Computed values

At the r2SCAN+SOC level, Sr2TeBrCl [C2/m] shows a SOC-induced valence-band spin splitting of 0.00 meV, a valence-band spin-splitting strength αv of 0.00 eV Å, a spin-splitting energy ΔE (CB) of 0.00 meV and a conduction-band spin-splitting constant α of 0.00 eV Å.
At the r2SCAN level, A-type Eu2O3 [P-3m1] shows a Pugh's ductility index (B/G) of 2.41, a longitudinal elastic wave velocity (vl) of 5.01 km/s, a transverse wave speed cT of 2.59 km/s, a Debye velocity of 2.89 km/s, a Debye temperature of 355 K and a κph,min of 0.96 W/mK. When Eu2O3 (phase not stated) is measured, the longitudinal speed of sound is 5181 m/s, or 5.181 km/s (from Debye sound velocity with bulk modulus 147 GPa and density 7.42 g/cm3, nuclear resonant inelastic scattering) and the transverse speed of sound is 2296 m/s (from Debye sound velocity with bulk modulus 147 GPa and density 7.42 g/cm3, nuclear resonant inelastic scattering).
At the r2SCAN+U level, As4 Mg3 Mn3 O16 [P21/c] shows a formation energy from the elements of -2.0 eV/atom.
According to r2SCAN, Ba2 Cu1 Ni4 Si4 [C2/m] has a width of the hyperbolic region of 0.00 eV and a mean interband ε″ (800–2500 nm) of 25.
At the r2SCAN level, HfVNi2Cu2Al2 [P-4m2] shows an average Hf Bader charge of 1.49 e, an average V Bader charge of 1.05 e, an average Ni Bader charge of -1.50 e, an average Cu Bader charge of -1.11 e and an average Al Bader charge of 1.35 e.
At the r2SCAN shifted to the HSE06 gap level, monoclinic Berthollet's salt [P21/m] shows a refractive index at 19° from [001] at a wavelength of 589 nm of 1.46, a refractive index along the b axis at 589 nm of 1.64 and a n(589 nm) at 36° from the a axis of 1.65. As measured, KClO3 (P21/m) has a refractive index of 1.409 (monoclinic, at 589 nm, lower of two listed indices).
According to HSE06, Ac1 Cs3 S9 U2 [P-3m1] has a calculated bandgap of 1.4 eV.
According to HSE06, CsKLi4Sb2 [Pmm2] has a calculated bandgap of 1.3 eV.
According to r2SCAN, Am1 O6 Rb6 [R-3] has an effective mass of holes in the a–b plane of 8.5 m_e and a hole mass parallel to the c-axis of 16 m_e.
According to r2SCAN+rVV10, RbRe2O4F7 [P2/c] has a per-atom electron population of the occupied Rb(4p) states of 6.0, a band center ε_4p − E_VBM of occupied Rb states of -6.66 eV, a per-atom electron population of the occupied Re(5d) states of 3.7, a band center ε_5d − E_VBM of occupied Re states of -4.62 eV, a per-atom electron population of the occupied O(2p) states of 4.5 and a band center ε_2p − E_VBM of occupied O states of -1.95 eV.
At the r2SCAN level, orthorhombic perovskite scandium orthoaluminate shows a Pugh's ductility index (B/G) of 1.74, a longitudinal elastic wave velocity (vl) of 9.70 km/s, a transverse wave speed cT of 5.54 km/s, a Debye velocity of 6.15 km/s, a Debye temperature of 872 K and a κph,min of 2.6 W/mK. In the lab, it shows a longitudinal speed of sound of 9.25 km/s (polycrystal, bulk density 4.15 g/cm3) and a transverse speed of sound of 5.72 km/s (perovskite, isotropic aggregate value).
According to r2SCAN, F8 Li2 Rb1 Sn1 [P-1] has a magnetisation μ0M of 0.067 T.
According to HSE06, Au1 Cu1 Nb2 S4 [P-3m1] has a calculated bandgap of 0.4 eV.
According to r2SCAN, As2 Cu2 Sr1 [P4/nmm] has an absorption cross section per particle volume (C_abs/V) for a small sphere immersed in water, 400 to 700 nm of 16 μm²/μm³ and an absorption cross section per particle volume (C_abs/V) for a small sphere immersed in water, 700 to 1350 nm of 10 μm²/μm³.
According to r2SCAN, O12 P4 Sn1 [C2/c] has a per-atom electron population of the occupied Sn(5s) states of 0.6, a band center ε_5s − E_VBM of occupied Sn states of -9.04 eV, a per-atom electron population of the occupied Sn(5p) states of 0.9, a band center ε_5p − E_VBM of occupied Sn states of -6.44 eV, a per-atom electron population of the occupied P(3p) states of 1.2 and a band center ε_3p − E_VBM of occupied P states of -6.33 eV.
At the r2SCAN level, O5 Pu1 Y1 [C2/c] shows an electron effective mass of 3.30 m_e.